Computed values

| crystal | case | functional | remark | result |
|---|---|---|---|---|
| hydroxylated monoclinic ZrO2(-111) surface (4.5 bridging OH/nm²) | S atom (in SH; bonded to H, and to 2 Zr of the surface; accepting an H bond from O) of reacted H2S (split into SH (on Zr) and H (on O)), coverage = 0.75/nm2 | r2SCAN+rVV10 | other products may be lower | d_S-H 1.34 Å; shortest adsorbate–surface S–Zr distance 2.78 Å; longest adsorbate–surface S–Zr bond 3.00 Å; hydrogen-bond distance to the H of the donor O–H group 2.39 Å; height along the surface normal, measured from the adsorbate-free slab's topmost heavy atom 0.7 Å |
| bare Mo(110) | S atom (bonded to H and C, and to 2 Mo of the surface) of intact adsorbed HexSH, coverage 0.89 per nm² | r2SCAN+rVV10 | at best metastable, as a reacted form is lower | d_S-H 1.36 Å; d_S-C 1.85 Å; shortest adsorbate–surface S–Mo distance 2.43 Å; longest adsorbate–surface S–Mo bond 2.44 Å; height along the surface normal, measured from the adsorbate-free slab's topmost heavy atom 2.1 Å |
| a-SiO2 (4.1 OH/nm²) | S atom (in a molecule with no bond to the surface; bonded to H and C; accepting an H bond from O) of intact adsorbed EtSH, coverage = 0.69/nm2 | r2SCAN+rVV10 | one small patch, and a learned potential made the glass; the surface is metastable, as it has a lower form | d_S-H 1.35 Å; d_S-C 1.83 Å; hydrogen-bond distance to the H of the donor O–H group 2.18 Å; height along the surface normal, measured from the adsorbate-free slab's topmost heavy atom 0.3 Å |
| gaseous benzenethiol (PhSH) | S atom (bonded to H and C), isolated molecule | r2SCAN+rVV10 | - | d_S-H 1.34 Å; d_S-C 1.76 Å |
| aminated (001)-oriented monoclinic HfO2 with surface densities of 3.8 nm⁻² for bridging NH2 and 3.8 nm⁻² for bridging OH | S atom (bonded to H and C, and to Hf of the surface; accepting an H bond from N) of intact adsorbed EtSH, coverage = 0.95/nm2 | r2SCAN+rVV10 | the surface is metastable, as it has a lower form | d_S-H 1.34 Å; d_S-C 1.82 Å; d(S–Hf_surf) 2.98 Å; hydrogen-bond distance to the H of the donor N–H group 2.41 Å; height along the surface normal, measured from the adsorbate-free slab's topmost heavy atom 1.4 Å |
| adsorbate-free Ir (111) facet | S atom (bonded to H and C, and to Ir of the surface) of intact adsorbed MeSH, coverage = 0.98/nm2 | r2SCAN+rVV10 | - | d_S-H 1.35 Å; d_S-C 1.81 Å; d(S–Ir_surf) 2.31 Å; height along the surface normal, measured from the adsorbate-free slab's topmost heavy atom 2.4 Å |
| gaseous tert-butanethiol (tBuSH) | S atom (bonded to H and C), isolated molecule | r2SCAN+rVV10 | - | d_S-H 1.34 Å; d_S-C 1.85 Å |
| gaseous ethanethiol (EtSH) | S atom (bonded to H and C), isolated molecule | r2SCAN+rVV10 | - | d_S-H 1.34 Å; d_S-C 1.82 Å |
| a-InGaZnO4 (6.9 OH/nm²) | S atom (in SH; bonded to H, and to Zn of the surface; accepting 2 H bonds from O, donating an H bond to O) of reacted H2S (split into SH (on Zn) and H (on O)), coverage = 0.86/nm2 | r2SCAN+rVV10 | one small patch, and a learned potential made the glass; the surface is metastable, as it has a lower form; other products may be lower | d_S-H 1.35 Å; d(S–Zn_surf) 2.28 Å; min. accepted H-bond length (H···A, donor O) 2.19 Å; H-to-acceptor separation in the H bond donated to oxygen 2.30 Å; height along the surface normal, measured from the adsorbate-free slab's topmost heavy atom -1.1 Å |
| zinc-blende ZnS(110), with one H2S for each top Zn, a third of them split into SH and H | surface S atom (bonded to H and Zn, and to Si of the adsorbate; 0.1 Å below the adsorbate-free surface's top heavy atom) beside the adsorbed product of the step S-H* + SiMe3(NMe2) → S-SiMe3* + HNMe2, coverage = 0.82/nm2 | r2SCAN+rVV10 | the surface is metastable, as it has a lower form; the product may have lower forms | d_S-H 1.35 Å; d_S-Zn 2.45 Å; S–Si(ads) bond length 2.22 Å |
| pristine α-Al2O3(0001) | S atom (bonded to H and C, and to Al of the surface) of intact adsorbed EtSH, coverage = 0.73/nm2 | r2SCAN+rVV10 | - | d_S-H 1.35 Å; d_S-C 1.84 Å; d(S–Al_surf) 2.41 Å; height along the surface normal, measured from the adsorbate-free slab's topmost heavy atom 2.7 Å |
| gaseous hydrogen sulfide (H2S) | S atom (bonded to 2 H), isolated molecule | r2SCAN+rVV10 | - | d_S-H 1.34 Å |